Q: What does r2SCAN give for the ZrGe₂/Si(100) interface?
A: The interfacial energy is 0.498 J/m2.

Q: What does r2SCAN+rVV10 give for cubic LaRu₂(100)/B2 LiTl(100)?
A: The ideal work of separation (W_sep) is 2.20 J/m2, the shortest film–substrate distance is 2.76 angstrom and the Φ(LaRu₂) − Φ(LiTl) is -0.133 eV.

Task: estimate the r2SCAN+rVV10 with HSE06 band edges result for the face-centered cubic Al(100)/tetragonal KrF₂(112) interface (remark: this method failed a lab check: a barrier's change between two metals on one substrate).
Answer: n-SBH 0.377 eV and p-SBH 4.27 eV

Q: What does r2SCAN+rVV10 give for an In(001) contact to monolayer InSe?
A: The unrelaxed W_sep is 0.309 J/m2, the interfacial spacing is 3.27 angstrom, the work function Φ of the contact is 4.05 eV and the shift of the vacuum level caused by the 2D overlayer is 0.163 eV.

Q: What does r2SCAN+rVV10 give for trigonal ZrTe₂(0001)/trigonal La₂O₃(01-11), coincidence cell 2?
A: The shortest film–substrate distance is 3.08 angstrom and the interfacial dipole is 0.368 eV.

Q: What does r2SCAN+rVV10 give for Tl(0001) on MoC(10−11) (tungsten carbide type)?
A: The separation work is 1.73 J/m2, the W_adh (upper limit 2 × metal surface energy) is 0.938 J/m2, the equilibrium contact angle is 0 deg and the interfacial separation is 2.56 angstrom.

Task: estimate the r2SCAN+rVV10 with HSE06 band edges result for the Cu3Au-type NbIr₃(100)/hexagonal MgTe(10-10) interface, coincidence cell 2 (remark: this method failed a lab check: a barrier's change between two metals on one substrate).
Answer: n-SBH 1.92 eV and p-SBH 1.19 eV

Task: estimate the r2SCAN+rVV10 result for hexagonal ZnO(10-10)/orthorhombic BaCO₃(001), coincidence cell 4.
Answer: ideal work of separation (W_sep) 0.736 J/m2, shortest film–substrate distance 1.99 angstrom and interfacial dipole 2.31 eV

Q: What does r2SCAN+rVV10 with HSE06 band edges give for the trigonal Pr₂O₂S(01-11)/cubic Si(100) interface, coincidence cell 3 (remark: 4f levels left out)?
A: The valence band step from Si to Pr₂O₂S is -2.18 eV and the conduction band step from Si to Pr₂O₂S is 0.581 eV.

Task: estimate the r2SCAN+rVV10 result for α-SrTa₂O₆(001)/tetragonal CuInS₂(110).
Answer: ideal work of separation (W_sep) 0.545 J/m2, shortest film–substrate distance 2.20 angstrom and interfacial dipole -1.36 eV

Task: estimate the r2SCAN+rVV10 with HSE06 band edges result for the TaN(10-10) (P-62m)/rhombohedral ZnTiO₃(0001) interface (remark: this method failed a lab check: a barrier's change between two metals on one substrate).
Answer: n-SBH 0.614 eV and p-SBH 4.15 eV

Q: What does r2SCAN+rVV10 with HSE06 band edges give for the cubic GaAs(110)/pyroxene-type BiGaO₃(001) interface?
A: The valence band step from BiGaO₃ to GaAs is 2.29 eV and the conduction band step from BiGaO₃ to GaAs is 0.658 eV.

Q: What does r2SCAN+rVV10 give for A15 Cr₃Si(100)/cubic TiN(100)?
A: The ideal work of separation (W_sep) is 2.54 J/m2, the shortest film–substrate distance is 1.90 angstrom and the Φ(Cr₃Si) − Φ(TiN) is 1.29 eV.

Task: estimate the QSGW with the vertex result for hexagonal InGaO₃ (P6₃/mmc, #194).
Answer: QP energy gap at the vertex-corrected QSGW level 4.67 eV and minimum direct band gap from QSGW with vertex corrections 4.95 eV
When InGaO3 (β-Ga2O3 type, C2/m) is measured, the band gap is 3.3 eV (approximate).

Q: What does r2SCAN+D4 give for BiSiTe₃ (R-3, #148) (ISPIN = 1)?
A: The V/N is 34.0 Å3/atom.

Q: What does r2SCAN give for the (11-22) surface plane of Mn₄FeGe₃ (P-31m, #162)?
A: The surface energy σ is 1.31 J/m2.